DFT results

At the GGA-PBEsol level, AuCrO₂ (space group C2/m, monoclinic) shows an average Au-site bond length (2 nearest neighbors) of 2.096 Å. At the GGA-PBEsol level, K₃Na₃Au₆As₄ (space group Cm, monoclinic) shows an average Au-site bond length (2 nearest neighbors) of 2.529 Å.